DFT results

compound & space group & system & functional & remark & result \\
\hline
c-Si & - & (Au$_\text{Si}$ + Te$_\text{Si}$) complex, most stable configuration of each charge state & HSE06 hybrid DFT & - & relaxation volume for q = -1, E$_{F}$ at the VBM 15.9 Å³; relaxation volume of the defect with charge -1, electron chemical potential at the CBM 18.7 Å³; dE_f/dε_∥ ((001) biaxial strain, tension positive, charge state -1, E$_{F}$ = E$_{VBM}$) -122 meV/%; rate of change of the formation energy with uniaxial-stress tensile strain along [110], q = -1, Fermi energy at the valence band edge, lowest value over orientations -63 meV/%; max. dE_f/dε over orientations (uniaxial stress ∥ [110], tensile ε > 0, q = -1, E$_{F}$ = E$_{VBM}$) -51 meV/% \\
amorphous Ga-Zn mixed oxide with a molar Ga-to-Zn ratio of 5:1 & - & O atom (bonded to 3 Ga; to 4 Ga without the defect; 2.82 Å from the defect) at an O vacancy holding one H (charge -1; as H on metal; the missing O was bonded to 3 Ga and 1 Zn; nearest metals Ga at 1.6 Å, Ga at 1.7 Å, Ga at 2.3 Å, Zn at 2.6 Å and Ga at 3.4 Å) & HSE06 on r2SCAN geometries & such values missed their lab check; a learned potential made the glass; metals trap two of the electrons & ¹⁷O C_Q -3.68 MHz \\
GaAl3P4 & P-43m & Ba on Al's site, an ordered alloy & r2SCAN with HSE06 band edges + a polaron self-interaction correction & this method missed its lab check on levels & zero-phonon line for electron capture in charge state 0 1.12 eV; reorganisation energy λ for electron capture by a centre of charge 0 0.20 eV; average phonon energy for electron capture in charge state 0 34 meV; classical electron capture barrier ΔE$_{b}$ (initial charge 0) 1.06 eV; PL FWHM (300 K, electron capture, initial charge 0) 0.26 eV \\
α-AlF3(01-12) at its sixfold site & - & ligand transfer F* + BCl3 → Cl* + BFCl2, which hands Cl to a top Al atom (originally bonded to 6 F), 1.92 nm² cell & RPBE//r2SCAN+rVV10 & not checked against measurements & reactant adsorption energy before reaction (negative means binding) 0.17 eV; reaction energy at infinite separation of both reactants and products -0.12 eV; ΔE$_{rxn}$ (separated reactants → adsorbed products, before desorption) 0.22 eV; E$_{des}$ of the gaseous product -0.35 eV \\
amorphous Ga-Zn mixed oxide with a molar Ga-to-Zn ratio of 1:1 & - & O atom (bonded to 4 Zn; 3.21 Å from the defect) at interstitial H (charge -1; as a hydroxyl; nearest metals Zn at 2.5 Å, Zn at 2.6 Å, Zn at 3.0 Å, Ga at 3.0 Å and Zn at 3.2 Å) & r2SCAN meta-GGA & such values missed their lab check; a learned potential made the glass; metals trap two of the electrons & ¹⁷O C_Q -1.89 MHz; η$_{Q}$ 0.26 \\
(100) LiF surface & - & ligand transfer F* + SiCl3(CH3) → Cl* + SiFCl2(CH3), which hands Cl to a top Li atom (originally bonded to 5 F), 1.18 nm² surface cell & ωB97M-V//r2SCAN+rVV10 & r2SCAN+rVV10 missed its lab check on barriers; a lower path may exist & activation energy from the adsorbed state 0.90 eV; energy of the TS referenced to the separated reactants 0.51 eV; reverse activation energy from an intermediate 0.08 eV \\
amorphous multicomponent oxide with In, Ga and Zn cations in a mole ratio of 2:1:2 & - & In atom (bonded to 6 O; 2.67 Å from the defect) at interstitial H (charge +1; as a hydroxyl; nearest metals In at 2.6 Å, Zn at 2.7 Å, In at 2.7 Å, Ga at 2.7 Å and In at 3.0 Å) & LAK on r2SCAN geometries & such values missed their lab check, which had only other elements; a learned potential made the glass & ¹¹⁵In NMR quadrupolar coupling parameter C_Q -100 MHz \\
sphalerite-type CdTe & - & (Na$_\text{Cd}$ + H$_\text{i}$) complex, charge 0, C3v symmetry, atom: the defect's Na, with 6 Te, 3 Cd and 1 H as neighbours & r2SCAN meta-GGA & - & Einstein frequency along the stiffest axis (all other atoms fixed) 179 1/cm; Einstein wavenumber along the intermediate principal axis (all other atoms fixed) 179 1/cm; Einstein-oscillator wavenumber ν̃_E for one atom vibrating along its axis of smallest force constant in an otherwise rigid lattice 121 1/cm \\
N replacing O near the interface of an amorphous HfO$_{2}$ layer on amorphous InGaZn$_{4}$O$_{7}$ & - & site in the amorphous HfO$_{2}$ film, 0.7 Å off interface 2, CN = 3 (Hf) & HISS & one site in one model; includes a wider rearrangement of the stack; not converged with the cell's size; its depth differs with its charge; the same calculation in HSE06 missed its lab check & defect effective U parameter centered on charge state +2 0.31 eV \\
diffusion of the interstitial H along the coincidence interface of Si-terminated CoSi2(111) with two sheets of graphene & - & 3:7 surface unit cell match, twist angle 10.9°, graphene strain 0.1% and 0.1% & RPBE+D4 & the same calculation in r2SCAN missed its lab check; an idealized interface & energy change on moving the defect from bulk CoSi$_{2}$ to the boundary (negative if energetically favourable) -1.26 eV \\
α-cristobalite SiO2(101) with 4.9 single silanols per nm² & - & reaction O-H* + SiHMe(OEt)2 → O-SiHMe(OEt)* + EtOH (first ligand exchange), 1.63 nm² cell & r2SCAN+rVV10 & - & pre-reaction HOMO level of the slab relative to E$_{vac}$ -8.31 eV; position of the initial slab's lowest empty electronic state relative to E$_{vac}$ -1.60 eV; outward dipole moment of the cell at the transition state relative to the unreacted surface 0.47 e Å \\
Ge-doped InAlP$_{2}$ (P4̅m2), 1.56% Ge_P, 3.4×10²⁰ cm⁻³ & - & ordered alloy supercell, periodic charge-neutral doping, pristine r2SCAN lattice constants, SOC not included & TASK on r2SCAN geometries & not checked against measurements & calculated minority-spin in-gap impurity band centroid above the valence band edge 0.51 eV; calculated bottom of the dopant-induced minority-spin band in the bandgap, referenced to the top of the valence band 0.41 eV; calculated in-gap IB maximum, E$_{max}$ − E$_{v}$ (minority spin) 0.66 eV; filling fraction of the minority-spin dopant-induced band in the bandgap 0.0 %; proportion of the impurity-induced minority-spin gap states residing on germanium 28 %; in-gap IB weight on the NN atoms of Ge (minority spin, ↓) 25 % \\
Cu$_{2}$O & Pn$\bar{3}$m & (Zn$_\text{Cu}$ + H$_\text{i}$) complex, charge state 0 & r2SCAN meta-GGA & - & atoms-in-molecules (AIM) charge of one oxygen atom 2.1 Å from the defect's center -1.14 e; average net Bader charge of 3 copper atoms at a distance of 2.3 Å from the defect centre 0.57 e; atoms-in-molecules (AIM) charge of one oxygen atom 2.5 Å from the defect's center -1.14 e; atoms-in-molecules (AIM) charge of one oxygen atom 2.9 Å from the defect's center -1.10 e; average net Bader charge of 2 oxygen atoms at a distance of 3.0 Å from the defect centre -1.10 e; average net Bader charge of 4 copper atoms at a distance of 3.2 Å from the defect centre 0.55 e \\
reaction of adsorbed Al(CH$_{3}$)$_{3}$ with adsorbed ZrF$_{4}$ to adsorbed Al(CH$_{3}$)$_{3}$F and adsorbed ZrF$_{3}$ on Al-terminated D0₂₃-ZrAl$_{3}$(110) & - & - & optB88-vdW//rev-vdW-DF2 & the same calculation in rev-vdW-DF2 missed its lab check; the barrier may be too low, as DFT didn't follow the whole path & activation energy E$_{a}$ (reference: reactants adsorbed separately) 1.42 eV \\
amorphous-phase InGaZnO$_{4}$ & - & O atom (neighbours Ga at 1.90 Å (which has 4 O), Zn at 2.00 Å (4 O), Zn at 2.06 Å (3 O), Zn at 2.10 Å (4 O); 3.1 Å from the defect) at an O vacancy holding one H (charge 0; as H on metal; the missing O was bonded to 3 In and 1 Zn; nearest metals Zn at 1.8 Å, In at 1.9 Å, In at 2.3 Å, In at 2.3 Å and Ga at 3.5 Å) & r2SCAN meta-GGA & not checked against measurements; a learned potential made the glass; it may ionize in a larger cell; this form is never the stable one in HSE06 & contact hyperfine parameter for O-17 -81.1 MHz; ¹⁷O hyperfine principal value (smallest in magnitude) -76.3 MHz; oxygen-17 principal hyperfine parameter A of intermediate magnitude -76.3 MHz; largest-magnitude principal value of the ¹⁷O hyperfine tensor -90.6 MHz \\
initially bare Rh(100), after adsorbing 10.5 I per nm² & - & reaction I(g) → I(surface), 1.15 nm² cell & rev-vdW-DF2//r2SCAN+rVV10 & r2SCAN+rVV10 missed its lab check; a rebuilt layer, which a real surface needn't reach; r2SCAN+rVV10's magnetism here may be an artefact & coverage-averaged reaction energy, 0 → this coverage -2.68 eV \\
clean α-Al$_{2}$O$_{3}$(0001) & - & reaction Al* + 3 HCl(g) + 2 CH3CN(g) → Al vacancy holding 3 H + AlCl3(CH3CN)2(g) at a top Al atom (originally bonded to 3 O), 1.37 nm² surface cell & HSE06-D3(BJ)//r2SCAN+rVV10 & not checked against measurements & overall reaction energy per atom removed -2.89 eV \\
surface reaction NH$_{3}$_ads → NH$_{2}$_ads + H_ads on Mo(321) with 6.3 × 10¹⁴ cm⁻² of preadsorbed I & - & surface cell area 1.11 nm² & RPBE//rev-vdW-DF2 & not checked against measurements & ΔE$_{r}$ (each adsorbed species calculated separately) -0.52 eV \\
amorphous-phase In$_{2}$O$_{3}$ & - & O atom (bonded to 4 In; 3.55 Å from the defect) at an O vacancy holding two H (charge +2; as one H on metal and a hydroxyl; the missing O was bonded to 4 In; nearest metals In at 2.0 Å, In at 2.3 Å, In at 2.4 Å, In at 2.9 Å and In at 4.0 Å) & r2SCAN meta-GGA & such values missed their lab check; a learned potential made the glass & ¹⁷O C_Q -2.65 MHz; η$_{Q}$ 0.41 \\
monoclinic (P21/c) Hf0.5Zr0.5O2 with Ho on 12.5% of the cation sites and compensating vacancies on 3.12% of the O sites & - & stress-free, one quasi-random Hf14Zr14Ho4O62 cell & HSE06 hybrid DFT & not checked against measurements & tr(ε$_{∞}$)/3 4.27 \\
zinc blende GaP & - & Sb$_\text{Ga}$ center, total magnetic moment 0 μB for q = +2 and 1 μB for q = +1 & HISS & such values missed their lab check & reorganization energy in charge state +2, from the optimized geometry of charge state +1 0.32 eV; Huang-Rhys parameter for charge state +2, from the relaxed geometry of charge state +1 12; energy of the effective phonon mode at charge +2, 1D configuration coordinate for the +2/+1 transition 26 meV; reorganization energy in charge state +1, from the optimized geometry of charge state +2 0.30 eV; Huang-Rhys parameter for charge state +1, from the relaxed geometry of charge state +2 12; energy of the effective phonon mode at charge +1, 1D configuration coordinate for the +2/+1 transition 24 meV \\
ZB GaAs & - & (B$_\text{Ga}$ + O$_\text{As}$) complex, charge 0, spin 1/2, about C3v symmetry, nucleus: Ga with 4 As at 2.45 to 2.46 Å, 6.51 Å from the atom with the most spin, mean of 3 alike & HSE06 hybrid DFT & this charge is never the stable one; the isotropic part lacks core polarization & gallium-69 hyperfine parameter along the principal axis of weakest coupling 21.7 MHz; ⁶⁹Ga principal hyperfine coupling constant (second largest in magnitude) 21.7 MHz; largest-magnitude principal value of the ⁶⁹Ga hyperfine tensor 23.3 MHz \\
beta-Si$_{3}$N$_{4}$ & - & Ir$_\text{i}$ center, charge +2, spin 1/2, about Ci symmetry, nucleus: Ir with 6 N at 2.26 to 2.54 Å, part of the defect and with the most spin & PBEsol on HSE06 geometries & - & net spin within the atom's Voronoi cell 0.665 electrons \\
polar orthorhombic (Pca21) ZrO$_{2}$ with Y on 12.5% of the cation sites and compensating vacancies on 3.12% of the O sites & - & (001) thin film, in-plane biaxial strain +2%, one Zr$_{28}$Y$_{4}$O$_{62}$ quasirandom supercell, homogeneous ferroelectric switching along the polar/spacer layer-exchange path & r2SCAN+rVV10 & not checked against measurements; a more distorted form of the stress-free polar phase is lower & energy barrier for polarization reversal 17.2 meV per formula unit; energy of the switched state referenced to the as-built state, dopants staying on the same sites 14.9 meV per formula unit; P$_{sp}$ (half the switching charge along c) 37.8 μC cm⁻² \\
near-interfacial V_O in an amorphous La$_{2}$O$_{3}$/HfO$_{2}$ bilayer, both layers amorphous & - & mixed Hf/La coordination (3 Hf, 1 La), 1.2 Å inside a-HfO$_{2}$ from interface 2 & HSE06 hybrid DFT & one site in one model & total spin moment in charge state +1 1 μB; d(Hf–Hf), shortest across the vacancy in the +1 charge state 3.18 Å; peak single-atom spin from Hirshfeld population analysis, on Hf, in the +1 charge state 0.26 μB \\
Si on Al's site near the interface of amorphous Al2O3 on amorphous SiO2 & - & 0.1 Å into the amorphous Al2O3 from interface 2, at a site bonded to 4 O & TASK & one site in one model; a metastable level in HSE06; includes a wider rearrangement of the stack; not converged with the cell's size; the same calculation in HSE06 missed its lab check & 0/-1 trap level above the valence band edge of amorphous Al$_{2}$O$_{3}$ 2.92 eV \\
GaSb:S (F-43m, N_S = 2.7×10²⁰ cm⁻³, 1.56% of Sb sites) & - & periodic doping, neutral charge state, lattice vectors held at pristine r2SCAN+rVV10 values, SOC off & LAK on r2SCAN geometries & not checked against measurements & undoped-host L-valley offset E$_{L}$ − E$_{c}$ 0.129 eV; energy separation of the Δ valley at 0.81 ΓX from the conduction band edge in the undoped material 0.464 eV \\
Cl/Si$_{0.5}$Ge$_{0.5}$(100)-(2×1) at a coverage of one Cl on each dimer atom & - & etch step (*Ge)2SiCl2 + Cl2(g) → (*Ge)SiCl3 + *GeCl (Cl2 breaking the Si-Ge back bond; once the site has reacted with 1 Cl2), 1.22 nm² slab cell, reaction at the Si with starting bonds of 2.03 and 2.09 Å to Cl and 2.37 and 2.43 Å to Ge, of which the 2.43 Å one is cleaved & rev-vdW-DF2//r2SCAN+rVV10 & not checked against measurements; includes the strain of a crowded layer; one random arrangement of the alloy & E$_{ads}$ of the reactant (negative if bound) -0.24 eV; E$_{rxn}$ (product minus isolated reactants) -2.09 eV; energy change on forming the product from the separated reactants at the most favourable site identified -2.44 eV \\
bulk crystalline GaF$_{3}$ & R-3c & etch reaction GaF3(s) + CH3CN(g) → GaF3(CH3CN)(g) & RPBE//r2SCAN+rVV10 & only r2SCAN+rVV10 has a lab check's verdict & overall reaction energy per atom removed 0.27 eV \\
Pb/1T-ZrS$_{2}$ monolayer with one upper-face S monovacancy (one Pb atom, no substrate) & - & adsorbed from above & r2SCAN+rVV10 & this method missed its lab check & height above the mid-plane of the sheet 2.57 Å \\
a Ga vacancy near the interface of SiO2 on the polar faces of GaN & - & 6.0 Å into the GaN from interface 1, the Ga face, (0001), of GaN against SiO2, at a site bonded to 4 N & r2SCAN meta-GGA & one site in one model; the defect moves or rebonds away from this site; the same calculation in HSE06 missed its lab check & defect effective U parameter centered on charge state +1 -0.19 eV; defect effective U parameter centered on charge state 0 0.84 eV \\
reaction SiHCl$_{3}$* → SiCl$_{3}$* + H* on Si-terminated tetragonal WSi$_{2}$(112) precovered with 9.6 CO per nm² & - & surface cell area 1.24 nm² & harmonic transition-state theory on r2SCAN+rVV10//rev-vdW-DF2 & the same calculation in rev-vdW-DF2 missed its lab check on clean surfaces' barriers; the surface itself rearranges; the layer rearranges into a lower form than its reference; the layer has a lower arrangement that the search missed; the barrier may be far too high, as the path may not begin at the reactant's lowest pose; the saddle has no imaginary mode on a rigid slab; a structure isn't fully relaxed; counts from the reactant's rearranged layer; the top may be too high, as its layer is in a higher form than the reactant's; the search may have missed a lower arrangement of the layer; may include a further rebuilding of the surface; the layer is metastable; the saddle is mainly another motion than the bond's breaking; may be too fast, as any rise to the separated fragments isn't counted & log10 of the rate constant of the forward reaction in s⁻¹ at 200 °C -5.4; log10 of the rate constant of the forward reaction in s⁻¹ at 300 °C -2.4; log10 of the rate constant of the forward reaction in s⁻¹ at 400 °C -0.2 \\